Simulation summary

- rhombohedral PtRh3Ca2 (R-3m, No. 166), pressurized to 5 GPa: r2SCAN mean density of states in a window of roughly ±0.2 eV centred on E_F 0.709 states/eV per atom
- Ni3Ir2Si5 (C2/m): r2SCAN mean density of states in a window of roughly ±0.2 eV centred on E_F 0.368 states/eV per atom
- tetragonal Ti4WTa5 (P4/mmm, No. 123), pressurized to 3 GPa: optPBE-vdW mean density of states in a window of roughly ±0.2 eV centred on E_F 1.765 states/eV per atom
- cubic Pd3Ge (Fm-3m, No. 225): AM05 mean density of states in a window of roughly ±0.2 eV centred on E_F 0.480 states/eV per atom, average Fermi velocity 7.093 10⁵ m/s
- rhombohedral AlNb2TiC3 (R3m, No. 160): OFR2 mean density of states in a window of roughly ±0.2 eV centred on E_F 0.629 states/eV per atom
- Co2NiGa3 (P4/mmm), -1.5% biaxial strain in the (001) plane: rVV10 mean density of states in a window of roughly ±0.2 eV centred on E_F 0.449 states/eV per atom
- rhombohedral PdPtSi4 (R-3m, No. 166): r2SCAN mean density of states in a window of roughly ±0.2 eV centred on E_F 0.295 states/eV per atom
- rhombohedral VKS2 (R3m, No. 160): PBEsol mean density of states in a window of roughly ±0.2 eV centred on E_F 1.050 states/eV per atom, average Fermi velocity 0.793 10⁵ m/s, near-E_F spin polarization 99.96 %, largest atomic spin magnetic moment 1.851 Bohr magnetons
- trigonal Hf2C (P-3m1, No. 164): AM05 mean density of states in a window of roughly ±0.2 eV centred on E_F 0.651 states/eV per atom, average Fermi velocity 3.351 10⁵ m/s, Voigt–Reuss–Hill shear modulus 69.61 GPa, Young's modulus (Voigt–Reuss–Hill average) 180.5 GPa, C11 335.1 GPa, C12 57.55 GPa
- hexagonal ordered TiP0.5Sb0.5 (P63/mmc, No. 194), +2% axial strain in the [11-20] direction: AM05 mean density of states in a window of roughly ±0.2 eV centred on E_F 0.377 states/eV per atom
- trigonal Sc2YS3 (P-3m1, No. 164), under uniaxial strain of -3% in the [11-20] direction, other dimensions fixed: mTASK mean density of states in a window of roughly ±0.2 eV centred on E_F 0.416 states/eV per atom
- half-Heusler MgCuSb (F-43m), +3% biaxial strain in the (001) plane: PBEsol+D3(BJ) mean density of states in a window of roughly ±0.2 eV centred on E_F 0.138 states/eV per atom, total energy per atom referenced to zero strain 12.51 meV atom⁻¹
- tetragonal Al2Ni2La (P4/nmm, No. 129), keeping the LaPd2Al2 lattice: r2SCAN mean density of states in a window of roughly ±0.2 eV centred on E_F 0.826 states/eV per atom
- TiNbSn2As2 (P4mm), +3% biaxial strain in the (001) plane: BEEF-vdW mean density of states in a window of roughly ±0.2 eV centred on E_F 0.474 states/eV per atom, total energy per atom referenced to zero strain 22.62 meV atom⁻¹, average in-plane stress (σ_xx + σ_yy)/2 (tensile > 0) 5.614 GPa
- tetragonal Ru5Ti3 (P4/mmm, No. 123): LDA mean density of states in a window of roughly ±0.2 eV centred on E_F 0.887 states/eV per atom
- hexagonal Ni7Mo (P-6m2, No. 187), under biaxial strain of +1% in the (0001) plane, other dimensions fixed: LDA mean density of states in a window of roughly ±0.2 eV centred on E_F 1.127 states/eV per atom, total energy per atom referenced to zero strain 4.028 meV atom⁻¹, average in-plane stress (σ_xx + σ_yy)/2 (tensile > 0) 5.840 GPa
- CaYAu2Sn2 (P-3m1): SOGGA mean density of states in a window of roughly ±0.2 eV centred on E_F 0.473 states/eV per atom
- tetragonal Al3Co4Ti (P4/mmm, No. 123), -1.2% (110) biaxial strain: r2SCAN mean density of states in a window of roughly ±0.2 eV centred on E_F 0.607 states/eV per atom, total energy per atom referenced to zero strain 4.600 meV atom⁻¹, average in-plane stress (σ_xx + σ_yy)/2 (tensile > 0) -4.890 GPa
- tetragonal NiCo5Al2 (I4/mmm, No. 139), keeping the Fe2Co5Ni lattice: BEEF-vdW mean density of states in a window of roughly ±0.2 eV centred on E_F 1.279 states/eV per atom, near-E_F spin polarization -81.85 %, largest atomic spin magnetic moment 1.346 Bohr magnetons
- Hf4Ge3Sn (Cmm2): LAK mean density of states in a window of roughly ±0.2 eV centred on E_F 0.505 states/eV per atom
- rhombohedral Sn2InCuO6 (R3, No. 146), -2% axial strain in the [11-20] direction: PBEsol (remark: doubtful: the average over energy may be far from the value at the Fermi level itself, and can even change the other way) mean density of states in a window of roughly ±0.2 eV centred on E_F 0.616 states/eV per atom
- A15 Nb3Si (Pm-3n, No. 223), -1.5% (001) biaxial strain: HSE06 mean density of states in a window of roughly ±0.2 eV centred on E_F 0.737 states/eV per atom
- orthorhombic ordered SrMn2Si1.5Ge0.5 (Amm2, No. 38): HSEsol mean density of states in a window of roughly ±0.2 eV centred on E_F 0.388 states/eV per atom, near-E_F spin polarization 3.25 %, largest atomic spin magnetic moment 3.596 Bohr magnetons
- cubic InNi2 (Fd-3m, No. 227): rSCAN mean density of states in a window of roughly ±0.2 eV centred on E_F 1.179 states/eV per atom